First-principles data

When a hydrogen-on-selenium substitution in 2H-WSe2 is calculated with DD-RSH-CAM, the transition level ε(+/0) measured from the VBM is 0.42 eV, the donor ionization energy (+/0) is 1.10 eV, the acceptor ionization energy (0/-) is 1.09 eV and the transition level ε(0/-) measured down from the CBM is 0.43 eV.
When a silicon vacancy defect in orthorhombic Ag2SrSiS4 [No. 23] is calculated with r2SCAN with HSE06 band edges, the transition level ε(0/2-) measured from the VBM is 0.33 eV, the transition level ε(0/2-) measured down from the CBM is 1.38 eV, the transition level ε(2-/4-) measured from the VBM is 1.01 eV and the transition level ε(2-/4-) measured down from the CBM is 0.70 eV.
When interstitial hydrogen in trigonal Sc2CF2 [No. 164] is calculated with HSE06 (remark: further charges may be stable), the transition level ε(+/-) measured from the VBM is 1.71 eV and the transition level ε(+/-) measured down from the CBM is 0.14 eV.
We ran r2SCAN with HSE06 band edges on a nitrogen-on-oxygen substitution in double perovskite CaBa2TeO6 and found that its transition level ε(+/0) measured from the VBM is 1.33 eV, its donor ionization energy (+/0) is 3.89 eV, its acceptor ionization energy (0/-) is 2.35 eV and its transition level ε(0/-) measured down from the CBM is 2.87 eV.
When C on Ti's site in rutile TiO2 [P42/mnm] is calculated with DD-RSH-CAM, the transition level ε(4+/0) measured from the VBM is 1.26 eV and the transition level ε(4+/0) measured down from the CBM is 2.81 eV.
When a nitrogen-on-oxygen substitution in beta-TiBa2O4 (Wyckoff position 4e at (0.28, 0.01, 0.57)) is calculated with r2SCAN with HSE06 band edges (remark: further charges may be stable), the transition level ε(3+/2+) measured from the VBM is 1.26 eV, the transition level ε(3+/2+) measured down from the CBM is 4.48 eV, the transition level ε(2+/+) measured from the VBM is 1.64 eV, the transition level ε(2+/+) measured down from the CBM is 4.10 eV, the transition level ε(+/0) measured from the VBM is 2.21 eV and the donor ionization energy (+/0) is 3.53 eV.
We ran HSE06 on a silicon self-interstitial in monoclinic Cu2SiSe3 [No. 9] and found that its transition level ε(2+/0) measured from the VBM is 0.39 eV, its transition level ε(2+/0) measured down from the CBM is 1.01 eV, its acceptor ionization energy (0/-) is 1.09 eV, its transition level ε(0/-) measured down from the CBM is 0.31 eV, its transition level ε(-/2-) measured from the VBM is 1.35 eV and its transition level ε(-/2-) measured down from the CBM is 0.05 eV.
We ran r2SCAN with HSE06 band edges on a nitrogen vacancy defect in cation-ordered wurtzite WZn3N4 (Wyckoff position 2a (0, 0.14, 0.62)) (remark: further charges may be stable) and found that its transition level ε(2+/+) measured from the VBM is 0.58 eV, its transition level ε(2+/+) measured down from the CBM is 3.26 eV, its transition level ε(+/0) measured from the VBM is 2.37 eV, its donor ionization energy (+/0) is 1.47 eV, its acceptor ionization energy (0/-) is 2.75 eV and its transition level ε(0/-) measured down from the CBM is 1.10 eV.